DFT results

CSe₂ in P4₂/mnm, P41212 starting geometry
functional: HSE06+D3
energy relative to the P42/mnm structure: -3.06 meV/atom

CO₂-III
functional: HSE06+D3
energy relative to the P42/mnm structure: 0.21 meV/atom